Computed values

V at an W site in a-WSi2, mean over sites; RPBE on r²SCAN geometries (remark: not checked against measurements; a learned potential made the glass); energy of substitution with V and W chemical potentials taken from the bulk elements -0.70 eV
hydroxylated m-HfO2(-111) with terminal and bridging OH coverages of 2.3 and 2.3 nm⁻², surface Hf atom (bonded to 6 O, and to O of the adsorbate; 1.8 Å below the adsorbate-free surface's top heavy atom) beside intact adsorbed SiMe3(OH), coverage 0.76 per nm²; r²SCAN ΔSCF on r²SCAN+rVV10 geometries (remark: its lab check passed, but had no case like this; its calibration, in a metal, may not carry over; less sure for a transition metal in a compound); Hf 4f7/2 core ionization energy (relative to the vacuum level of the surface with no adsorbate, calibrated using one experimental peak) 21.52 eV
amorphous Al2O3 between W(110) electrodes with 6.2 more O per nm², added O atom (bonded to 3 W at 2.06 to 2.17 Å and 1 Al at 2.17 Å; 1.4 Å outside the electrode's outer plane) at interstitial O (1.4 Å outside the electrode's outer plane) in a stack; DFT (r2SCAN) (remark: one small model of the interface; the stack has a lower, rebuilt form); oxygen net charge from Bader partitioning of the ground-state density -1.25 e
bare (0001) surface of α-quartz SiO2, closed by siloxane bridges, one impact of a neutral 25 eV Ar atom, incident along the normal, aimed at a point 0.1 Å from the highest Si atom, on a line that passes 1.57 Å from O at the top and 1.51 Å from O 0.1 Å below the top, slab at 0 K; r²SCAN molecular dynamics (remark: one trajectory, not a mean); kinetic energy of the atoms remaining in or on the target in the last MD frame (537 fs) 3.06 eV; net potential energy gained by the end of the 537 fs simulation 2.67 eV; final energy loss to the surrounding solid through damping after 537 fs 16.78 eV
zinc blende ZnO co-doped with 16.7% Li and 16.7% Al on the cation sites, stress-free, one quasi-random Zn32Li8Al8O48 cell; DFT (LDA) (remark: not checked against measurements); lattice constant a 4.420 Å
S at the O site near the interface of a-HfO2 on ML MoS2, 1.4 Å into the amorphous HfO2 from interface 2, at a site bonded to 4 Hf, Fermi level at the VBM of monolayer MoS2, against orthorhombic S8 and O2 molecules; r²SCAN+rVV10 (remark: one site in one model; includes a wider rearrangement of the stack; not converged with the cell's size; not checked against measurements); ΔE_f, charge state +2 1.95 eV
surface reaction Al(CH3CH(CH2)CH3)3* -> Al(CH3CH(CH2)CH3)2* + CH3CH(CH2)CH3* on Al3Sc(111) terminated by both Al and Sc, precovered with 5.4 I per nm², 2.03 nm² cell; rev-vdW-DF2 (remark: the saddle has no imaginary mode on a rigid slab); Al-C separation at the saddle point for the dissociating bond 3.09 Å; net Bader charge of the adsorbate at the transition state -0.06 e; ΔZPE‡ (forward) -0.01 eV
wurtzite GaN (P63mc), Mn on Ga's site next to Sc on Ga's site, charge +1, spin 3/2, about Cs symmetry, nucleus: Ga with 4 N at 1.93 to 1.97 Å, 3.19 Å from the atom with the most spin, mean of 2 alike; PBEsol on HSE06 geometries (remark: the isotropic part lacks core polarization); gallium-69 contact hyperfine constant 33.5 MHz; ⁶⁹Ga anisotropic hyperfine parameter b (A∥ = a + 2b) 2.26 MHz
α-AlF3(01-12) at its sixfold-coordinated site, reaction Al* + 3 F* + Sn(acac)2(g) → Al vacancy + AlF2(acac)(g) + SnF(acac)(g) at a top Al atom (originally bonded to 6 F), 1.92 nm² cell; r²SCAN+rVV10 (remark: this method missed its lab check on which materials etch); overall energy of reaction per atom etched 4.34 eV
one rhodium atom incorporated on the silicon sublattice of TiSi at 3.4 Å below the Si/Ti-terminated (210) face, axes b < c < a; rev-vdW-DF2 (remark: this method missed its lab check on pure metals); E_sub (Rh replacing Si, solid Rh and Si as references) 0.86 eV; segregation energy relative to the equivalent site 5.0 Å below the surface (negative if this site is favored) -0.09 eV
•Ge≡Ge3 defect near the Al2O3/Ge(001) interface, 0.7 Å into the Ge from interface 1, the upper (001) face of Ge against Al2O3, total charge 0, reaction: Ge-H + H2O → Ge-OH + H2; DFT (r2SCAN) (remark: one path at one site in one model; an end point may not be fully relaxed; the path dips below its start; not checked against measurements); energy of the reaction's starting structure, taking the isolated uncharged passivated site plus H2O in vacuum as zero 0.25 eV
β-Si3N4(0001) with 6.0 OH and 6.0 NH per nm², C atom (bonded to 3 H and Al; one of 2 alike) of intact adsorbed AlMe2(OiPr), coverage 0.67 per nm²; r²SCAN ΔSCF on r²SCAN+rVV10 geometries (remark: its lab check passed, but had no case like this; the surface is metastable, as it has a lower form); C 1s core ionization energy (relative to the vacuum level of the surface with no adsorbate, calibrated using one experimental peak) 288.43 eV